Computed values

gas-phase reaction Ag(NEtMe) → AgH + MeN=CHMe; transition-state theory on CCSD(T)//PBE0-D3(BJ) (remark: not checked against measurements); log10 of the high-pressure rate constant in s⁻¹ (200 °C): -3.5; log10 of the high-pressure rate constant in s⁻¹ (300 °C): -0.6; log10 of the high-pressure rate constant in s⁻¹ (400 °C): 1.5
gas-phase reaction Ga(NEt2) → GaH + EtN=CHMe; transition-state theory on ωB97M(2)//PBE0-D3(BJ) (remark: not checked against measurements; the saddle lies below the separated products); log10 of the high-pressure rate constant in s⁻¹ (200 °C): -1.2; log10 of the high-pressure rate constant in s⁻¹ (300 °C): 1.4; log10 of the high-pressure rate constant in s⁻¹ (400 °C): 3.3
gas-phase reaction Hf(OEt)4 → Hf(OH)(OEt)3 + C2H4; transition-state theory on ωB97M(2)//PBE0-D3(BJ) (remark: not checked against measurements); log10 of the high-pressure rate constant in s⁻¹ (200 °C): -17.4; log10 of the high-pressure rate constant in s⁻¹ (300 °C): -12.0; log10 of the high-pressure rate constant in s⁻¹ (400 °C): -8.2
the gas-phase reaction SiH3(OiPr) → SiH3(OH) + propene; transition-state theory on PBE0-D3(BJ) (remark: not checked against measurements); log10 of the high-pressure rate constant in s⁻¹ (200 °C): -13.4; log10 of the high-pressure rate constant in s⁻¹ (300 °C): -8.7; log10 of the high-pressure rate constant in s⁻¹ (400 °C): -5.4
gas-phase reaction P(OiPr)3 → PH(OiPr)2 + Me2CO; transition-state theory on ωB97M-V//PBE0-D3(BJ) (remark: not checked against measurements); log10 of the high-pressure rate constant in s⁻¹ (200 °C): -15.5; log10 of the high-pressure rate constant in s⁻¹ (300 °C): -10.4; log10 of the high-pressure rate constant in s⁻¹ (400 °C): -6.9
the gas-phase reaction Ti(OiPr)4 → TiH(OiPr)3 + Me2CO; transition-state theory on r²SCAN-D4//PBE0-D3(BJ) (remark: not checked against measurements; the saddle lies below the separated products); log10 of the high-pressure rate constant in s⁻¹ (200 °C): -7.5; log10 of the high-pressure rate constant in s⁻¹ (300 °C): -3.8; log10 of the high-pressure rate constant in s⁻¹ (400 °C): -1.1
the gas-phase reaction Hf(NiPr2)4 → Hf(NHiPr)(NiPr2)3 + propene; transition-state theory on ωB97M-V//PBE0-D3(BJ) (remark: not checked against measurements); log10 of the high-pressure rate constant in s⁻¹ (200 °C): -17.7; log10 of the high-pressure rate constant in s⁻¹ (300 °C): -12.3; log10 of the high-pressure rate constant in s⁻¹ (400 °C): -8.5
gas-phase reaction ZrCl3(NEtMe) → ZrHCl3 + MeN=CHMe; transition-state theory on PBE0-D3(BJ) (remark: not checked against measurements; the saddle lies below the separated products); log10 of the high-pressure rate constant in s⁻¹ (200 °C): -6.3; log10 of the high-pressure rate constant in s⁻¹ (300 °C): -2.9; log10 of the high-pressure rate constant in s⁻¹ (400 °C): -0.5
the gas-phase reaction InMe2(OMe) → InHMe2 + HCHO; transition-state theory on ωB97M(2)//PBE0-D3(BJ) (remark: not checked against measurements; the saddle lies below the separated products); log10 of the high-pressure rate constant in s⁻¹ (200 °C): -1.5; log10 of the high-pressure rate constant in s⁻¹ (300 °C): 1.1; log10 of the high-pressure rate constant in s⁻¹ (400 °C): 2.9
the gas-phase reaction SiCl3(NHEt) → SiCl3(NH2) + C2H4; transition-state theory on CCSD(T)//PBE0-D3(BJ) (remark: not checked against measurements); log10 of the high-pressure rate constant in s⁻¹ (200 °C): -21.3; log10 of the high-pressure rate constant in s⁻¹ (300 °C): -15.2; log10 of the high-pressure rate constant in s⁻¹ (400 °C): -10.9
gas-phase reaction InH2(NEt2) → InH3 + EtN=CHMe; transition-state theory on ωB97M-V//PBE0-D3(BJ) (remark: not checked against measurements); log10 of the high-pressure rate constant in s⁻¹ (200 °C): -1.0; log10 of the high-pressure rate constant in s⁻¹ (300 °C): 1.5; log10 of the high-pressure rate constant in s⁻¹ (400 °C): 3.3
gas-phase reaction GaCl2(OiPr) → GaHCl2 + Me2CO; transition-state theory on ωB97M-V//PBE0-D3(BJ) (remark: not checked against measurements); log10 of the high-pressure rate constant in s⁻¹ (200 °C): -0.4; log10 of the high-pressure rate constant in s⁻¹ (300 °C): 1.9; log10 of the high-pressure rate constant in s⁻¹ (400 °C): 3.6
gas-phase reaction TaO(OiPr)3 → TaO(OH)(OiPr)2 + propene; transition-state theory on r²SCAN-D4//PBE0-D3(BJ) (remark: not checked against measurements); log10 of the high-pressure rate constant in s⁻¹ (200 °C): -9.6; log10 of the high-pressure rate constant in s⁻¹ (300 °C): -5.3; log10 of the high-pressure rate constant in s⁻¹ (400 °C): -2.3
gas-phase reaction GaH2(OiPr) → GaH2(OH) + propene; transition-state theory on r²SCAN-D4//PBE0-D3(BJ) (remark: not checked against measurements); log10 of the high-pressure rate constant in s⁻¹ (200 °C): -12.5; log10 of the high-pressure rate constant in s⁻¹ (300 °C): -7.8; log10 of the high-pressure rate constant in s⁻¹ (400 °C): -4.6
gas-phase reaction In(OEt) → In(OH) + C2H4; transition-state theory on ωB97M(2)//PBE0-D3(BJ) (remark: not checked against measurements); log10 of the high-pressure rate constant in s⁻¹ (200 °C): -15.2; log10 of the high-pressure rate constant in s⁻¹ (300 °C): -10.2; log10 of the high-pressure rate constant in s⁻¹ (400 °C): -6.6
the gas-phase reaction AsH2(SMe) → AsH + MeSH; transition-state theory on PBE0-D3(BJ) (remark: not checked against measurements; the saddle lies below the separated products; the products need a change of spin); log10 of the high-pressure rate constant in s⁻¹ (200 °C): -5.8; log10 of the high-pressure rate constant in s⁻¹ (300 °C): -2.4; log10 of the high-pressure rate constant in s⁻¹ (400 °C): 0.0